An O atom (bonded to 4 In; to 4 In and 1 Ga without the defect; 2.89 Å from the defect) at an O vacancy (charge 0; the missing O was bonded to 1 In and 2 Ga; nearest metals Ga at 1.7 Å, Ga at 2.0 Å, In at 2.4 Å, In at 2.9 Å and Ga at 3.7 Å) in amorphous indium-gallium oxide (2:1 In:Ga) was studied in LAK on r²SCAN geometries (remark: such values missed their lab check; a learned potential made the glass; it may ionize in a larger cell), where its oxygen-17 quadrupolar coupling C_Q equals -1.84 MHz.
Within LAK on r²SCAN geometries, an O atom (bonded to 1 In and 2 Zn; 2.81 Å from the defect) at interstitial H (charge -1; as a hydroxyl; nearest metals Zn at 2.2 Å, In at 2.4 Å, In at 2.6 Å, Zn at 2.7 Å and Zn at 2.8 Å) in amorphous In-Ga-Zn oxide (In:Ga:Zn = 2:1:3) (remark: such values missed their lab check; a learned potential made the glass; it may ionize in a larger cell; metals trap two of the electrons, and in HSE06 such forms are almost never as stable as charge +1) is found to have an oxygen-17 quadrupolar coupling C_Q of 3.76 MHz.
An O atom (bonded to 2 In and 2 Zn at 2.02 to 2.13 Å) in amorphous indium gallium zinc oxide with an atomic ratio of In:Ga:Zn = 5:1:6 (defect-free, melt-quenched sample 7) was studied in DFT (r2SCAN) (remark: such values missed their lab check; a learned potential made the glass), where its oxygen-17 quadrupolar coupling C_Q equals 3.04 MHz and its quadrupole asymmetry parameter η equals 0.42.
Within LAK on r²SCAN geometries, an O atom (bonded to 3 Ga; 3.66 Å from the defect) at interstitial H (charge -1; as a hydroxyl; nearest metals Ga at 2.3 Å, Zn at 2.5 Å, Ga at 2.7 Å, Zn at 2.8 Å and Ga at 2.9 Å) in amorphous gallium-zinc oxide (2:1 Ga:Zn) (remark: such values missed their lab check; a learned potential made the glass; metals trap two of the electrons) is found to have an oxygen-17 quadrupolar coupling C_Q of 3.50 MHz.
Within DFT (r2SCAN), an O atom (bonded to 2 In and 2 Ga at 1.86 to 2.37 Å) in amorphous indium gallium zinc oxide with an atomic ratio of In:Ga:Zn = 3:2:1 (defect-free, melt-quenched sample 7) (remark: such values missed their lab check; a learned potential made the glass; the sign means little, as η is near 1) is found to have an oxygen-17 quadrupolar coupling C_Q of 2.89 MHz and a quadrupole asymmetry parameter η of 0.92.
Within DFT (r2SCAN), an O atom (bonded to 2 Ga and 1 Zn at 1.84 to 1.96 Å) in amorphous indium gallium zinc oxide with an atomic ratio of In:Ga:Zn = 1:4:1 (defect-free, melt-quenched sample 7) (remark: such values missed their lab check; a learned potential made the glass; the sign means little, as η is near 1) is found to have an oxygen-17 quadrupolar coupling C_Q of 3.49 MHz and a quadrupole asymmetry parameter η of 0.99.
An O atom (bonded to 2 In and 1 Ga at 1.84 to 2.24 Å) in amorphous indium-gallium oxide (1:1 In:Ga) (defect-free, melt-quenched sample 6) was studied in DFT (r2SCAN) (remark: such values missed their lab check; a learned potential made the glass), where its oxygen-17 quadrupolar coupling C_Q equals 4.56 MHz and its quadrupole asymmetry parameter η equals 0.60.
Within DFT (r2SCAN), an O atom (bonded to 1 Ga and 2 Zn; 2.67 Å from the defect) at an O vacancy (charge 0; the missing O was bonded to 2 Ga and 1 Zn; nearest metals Ga at 1.3 Å, Ga at 1.5 Å, Zn at 2.6 Å, Zn at 3.1 Å and Zn at 3.1 Å) in amorphous Ga-Zn oxide (Ga:Zn = 1:5) (remark: such values missed their lab check; a learned potential made the glass) is found to have an oxygen-17 quadrupolar coupling C_Q of 2.36 MHz and a quadrupole asymmetry parameter η of 0.50.
An O atom (bonded to 1 In and 2 Ga; 3.59 Å from the defect) at an O vacancy with one H 2.8 Å away (charge -1; as H on metal; the missing O was bonded to 3 Ga; the metals nearest to the vacant site are Ga at 1.5 Å, Ga at 1.7 Å, Ga at 2.2 Å, Ga at 3.2 Å and Ga at 3.3 Å) in amorphous indium-gallium oxide (1:5 In:Ga) was studied in DFT (r2SCAN) (remark: such values missed their lab check; a learned potential made the glass; metals trap two of the electrons, and in HSE06 such forms are almost never as stable as charge +1), where its oxygen-17 quadrupolar coupling C_Q equals 4.37 MHz and its quadrupole asymmetry parameter η equals 0.87.
Within HSE06 on r²SCAN geometries, an O atom (bonded to 2 Ga and 1 Zn at 1.82 to 1.99 Å) in amorphous gallium-zinc oxide (5:1 Ga:Zn) (defect-free, melt-quenched sample 6) (remark: such values missed their lab check; a learned potential made the glass) is found to have an oxygen-17 quadrupolar coupling C_Q of 6.41 MHz.
Within HSE06 on r²SCAN geometries, an O atom (bonded to 2 In, 1 Ga and 1 Zn; 3.27 Å from the defect) at an O vacancy holding one H (charge +1; as H on metal; the missing O was bonded to 1 In, 1 Ga and 1 Zn; nearest metals Zn at 1.8 Å, In at 2.0 Å, Ga at 2.5 Å, Ga at 3.3 Å and In at 3.7 Å) in amorphous InGaZnO₄ generated with a cooling rate of 3 K/ps (remark: such values missed their lab check; a learned potential made the glass) is found to have an oxygen-17 quadrupolar coupling C_Q of 1.35 MHz.
An O atom (bonded to 2 Ga and 1 Zn; 3.15 Å from the defect) at interstitial H (charge -1; as H on metal; nearest metals Zn at 1.7 Å, Zn at 1.8 Å, Ga at 3.0 Å, Ga at 3.1 Å and Ga at 3.1 Å) in amorphous gallium-zinc oxide (1:1 Ga:Zn) was studied in DFT (r2SCAN) (remark: such values missed their lab check; a learned potential made the glass; usually not the lowest form at this charge), where its oxygen-17 quadrupolar coupling C_Q equals 4.83 MHz and its quadrupole asymmetry parameter η equals 0.77.
An O atom (neighbours In at 1.99 Å (which has 4 O), In at 2.15 Å (5 O), In at 2.21 Å (5 O); 1.94 Å from the defect) at an O vacancy (charge +2; the missing O was bonded to 3 In; nearest metals In at 1.9 Å, In at 2.0 Å, In at 2.2 Å, In at 3.7 Å and In at 3.9 Å) in amorphous indium-zinc oxide (5:1 In:Zn) was studied in HSE06 on r²SCAN geometries (remark: such values missed their lab check; a learned potential made the glass), where its oxygen-17 quadrupolar coupling C_Q equals 6.99 MHz and its quadrupole asymmetry parameter η equals 0.15.
An O atom (bonded to 3 In and 1 Ga; 3.68 Å from the defect) at an O vacancy (charge 0; the missing O was bonded to 3 In and 1 Ga; nearest metals In at 1.7 Å, Ga at 2.1 Å, In at 2.3 Å, In at 2.4 Å and Ga at 3.0 Å) in amorphous indium-gallium oxide (1:2 In:Ga) was studied in DFT (r2SCAN) (remark: such values missed their lab check; a learned potential made the glass), where its oxygen-17 quadrupolar coupling C_Q equals 1.45 MHz and its quadrupole asymmetry parameter η equals 0.52.
Within HSE06 on r²SCAN geometries, an O atom (bonded to 1 In, 1 Ga and 1 Zn; 2.02 Å from the defect) at interstitial H (charge -1; as a hydroxyl; nearest metals Ga at 2.3 Å, Zn at 2.5 Å, Zn at 2.8 Å, Ga at 2.9 Å and In at 2.9 Å) in amorphous indium gallium zinc oxide with an atomic ratio of In:Ga:Zn = 2:3:1 (remark: such values missed their lab check; a learned potential made the glass; it may ionize in a larger cell; metals trap two of the electrons, and in HSE06 such forms are almost never as stable as charge +1) is found to have an oxygen-17 quadrupolar coupling C_Q of 4.43 MHz.
Within LAK on r²SCAN geometries, an O atom (bonded to 1 Ga and 3 Zn; 3.88 Å from the defect) at an O vacancy holding one H (charge +1; as H on metal; the missing O was bonded to 4 Zn; nearest metals Zn at 1.8 Å, Zn at 2.1 Å, Zn at 2.7 Å, Zn at 2.8 Å and Ga at 3.5 Å) in amorphous indium gallium zinc oxide with an atomic ratio of In:Ga:Zn = 1:3:6 (remark: such values missed their lab check; a learned potential made the glass) is found to have an oxygen-17 quadrupolar coupling C_Q of 2.81 MHz.